First-principles data

r2SCAN run on monoclinic As4 Nb3 O4 Ta1 (Cm) finished: mean distance from the As site to its first shell of neighbours = 2.612 Å
r2SCAN run on monoclinic As3 B1 Ga1 In1 (Cm) finished: mean distance from the As site to its first shell of neighbours = 2.288 Å
r2SCAN run on monoclinic As2 Br1 Cl1 Mg2 S4 (Cm) finished: mean distance from the As site to its first shell of neighbours = 2.521 Å
r2SCAN run on monoclinic As2 O1 Ti1 Zr1 (C2/m) finished: mean distance from the As site to its first shell of neighbours = 2.661 Å